Calculated properties

PET-OMat-S (machine-learned potential) gives HfTi$_3$Si$_2$Ge$_2$ (Fmmm, no. 69) a frequency of the highest optical mode at Γ in the computed cell of 364.0 cm^-1 and a ΔE$_{mix}$ vs. Pmmm Ti$_2$SiGe and Pmmm Hf$_2$SiGe of 17.45 meV/atom.

r2SCAN+D4 predicts that In$_4$Sb$_3$As (P$\bar{4}$3m, no. 215) (remark: doubtful) has a frequency of the highest optical mode at Γ in the computed cell of 189.8 cm^-1.

SevenNet-0 (machine-learned potential) predicts that Mn$_3$Ti$_2$NbP$_6$ (P$\bar{3}$1m, no. 162) has a frequency of the highest optical mode at Γ in the computed cell of 306.8 cm^-1 and a ΔE$_{mix}$ vs. P$\bar{3}$m1 MnTiP$_2$ and P$\bar{3}$m1 MnNbP$_2$ of 3.648 meV/atom.

MACE-MPA-0+D3(BJ) (machine-learned potential) gives HfZrTi2O8 (I-4) a frequency of the highest optical mode at Γ in the computed cell of 755.2 cm^-1.

PET-OMat-S (machine-learned potential) gives WHfO$_4$ (P$\bar{4}$2$_1$m, no. 113) (remark: doubtful: it relaxed to a cell whose proportions differ from the given one's by over 8%) a frequency of the highest optical mode at Γ in the computed cell of 746.2 cm^-1.

DFT (PBE) predicts that BaPbTi$_2$O$_6$ (Imm2, no. 44) has a frequency of the highest optical mode at Γ in the computed cell of 767.3 cm^-1.

PET-MAD-S 1.6 (machine-learned potential) gives K4TaNb3S12 (R3m) a frequency of the highest optical mode at Γ in the computed cell of 478.0 cm^-1.

SCAN gives Si$_5$Ge$_3$ (P$\bar{4}$3m, no. 215) a frequency of the highest optical mode at Γ in the computed cell of 475.3 cm^-1 and an enthalpy of mixing ΔH$_{mix}$ with respect to pure Fd$\bar{3}$m germanium and Fd$\bar{3}$m silicon of 24.44 meV/atom.

PET-OMAD-S (machine-learned potential) gives CsRbSnIBr$_5$ (Imm2, no. 44) a frequency of the highest optical mode at Γ in the computed cell of 204.5 cm^-1 and a ΔE$_{mix}$ vs. F$\bar{4}$3m CsRbSnI$_6$ and F$\bar{4}$3m CsRbSnBr$_6$ of 5.212 meV/atom.

SevenNet-0+D3(BJ) (machine-learned potential) gives Y3In3Ga2N8 (Cm) a frequency of the highest optical mode at Γ in the computed cell of 551.9 cm^-1.

DFT (PBEsol) predicts that zincblende indium antimonide (F$\bar{4}$3m, no. 216) (remark: doubtful) has a frequency of the highest optical mode at Γ in the computed cell of 167.6 cm^-1.

r2SCAN meta-GGA predicts that ScIn$_3$N$_4$ (Pm$\bar{3}$m, no. 221) has a frequency of the highest optical mode at Γ in the computed cell of 510.7 cm^-1 and a ΔE$_{mix}$ vs. Fm$\bar{3}$m ScN and Fm$\bar{3}$m InN of 46.33 meV/atom.

MACE-MPA-0 (machine-learned potential) gives Na$_3$LiO$_2$ (Pn$\bar{3}$m, no. 224) a frequency of the highest optical mode at Γ in the computed cell of 367.3 cm^-1.

PET-OMat-S (machine-learned potential) gives In4PAs3 (Pmm2) a frequency of the highest optical mode at Γ in the computed cell of 287.3 cm^-1.

r2SCAN+rVV10 predicts that Pb2MgMoO6 (I4/m) has a frequency of the highest optical mode at Γ in the computed cell of 801.0 cm^-1.

SevenNet-0 (machine-learned potential) predicts that KScHfSnO$_6$ (Pm, no. 6) has a frequency of the highest optical mode at Γ in the computed cell of 745.0 cm^-1.

PET-OMat-S (machine-learned potential) gives ScTi$_3$N$_4$ (Pm$\bar{3}$m, no. 221) a frequency of the highest optical mode at Γ in the computed cell of 612.8 cm^-1 and a ΔE$_{mix}$ vs. Fm$\bar{3}$m ScN and Fm$\bar{3}$m TiN of 24.56 meV/atom.

PET-OMAD-S (machine-learned potential) gives lithium aluminum selenide (I-42d) a frequency of the highest optical mode at Γ in the computed cell of 375.1 cm^-1.

DFT (PBE) predicts that TiGe$_3$O$_8$ (Immm, no. 71) has a frequency of the highest optical mode at Γ in the computed cell of 795.0 cm^-1.

DFT-LDA gives MgGeAs2 (I-42d) a frequency of the highest optical mode at Γ in the computed cell of 301.9 cm^-1.

PET-OMat-S (machine-learned potential) gives Mg$_4$In$_8$Sb$_3$As (Cm, no. 8) a frequency of the highest optical mode at Γ in the computed cell of 252.3 cm^-1.

PET-OMat-S (machine-learned potential) predicts that Cs2LiSbI5Br (Pm) has a frequency of the highest optical mode at Γ in the computed cell of 168.9 cm^-1.

DFT (PBE) predicts that silicon carbide (SiC) (Imm2, no. 44) has a frequency of the highest optical mode at Γ in the computed cell of 895.5 cm^-1 and an enthalpy of mixing ΔH$_{mix}$ with respect to pure I4/mmm silicon and I4/mmm carbon of 44.62 meV/atom.

RPBE predicts that B3 aluminum arsenide has a frequency of the highest optical mode at Γ in the computed cell of 370.8 cm^-1.

r2SCAN meta-GGA gives NaLiLa$_2$Ti$_4$O$_{12}$ (I4/mmm, no. 139) a frequency of the highest optical mode at Γ in the computed cell of 862.9 cm^-1.

DFT (PBEsol) predicts that YScAlInN$_4$ (Pmm2, no. 25) has a frequency of the highest optical mode at Γ in the computed cell of 619.3 cm^-1.

DFT (PBEsol) predicts that a 2D slab of HfPtS$_4$ has a frequency of the highest optical mode at Γ in the computed cell of 338.0 cm^-1.

r2SCAN meta-GGA predicts that AlIn$_2$N$_3$ (Cmc2$_1$, no. 36) has a frequency of the highest optical mode at Γ in the computed cell of 696.4 cm^-1 and a ΔE$_{mix}$ vs. P63mc AlN and P63mc InN of 11.53 meV/atom.

MACE-MPA-0 (machine-learned potential) predicts that Mg$_2$SnGeO$_6$ (R3, no. 146) has a frequency of the highest optical mode at Γ in the computed cell of 676.9 cm^-1.

DFT (PBEsol) gives Sc2TiSiO7 (Cm) a frequency of the highest optical mode at Γ in the computed cell of 994.8 cm^-1 and a ΔE$_{mix}$ vs. C2/m Sc$_2$Si$_2$O$_7$ and C2/m Sc$_2$Ti$_2$O$_7$ of 7.622 meV/atom.

SevenNet-0 (machine-learned potential) gives K2ReICl5 (I4mm, #107) a frequency of the highest optical mode at Γ in the computed cell of 309.5 cm^-1.

PET-MAD-S 1.6 (machine-learned potential) gives Pb$_4$Te$_3$S (Pm$\bar{3}$m, no. 221) a frequency of the highest optical mode at Γ in the computed cell of 68.23 cm^-1.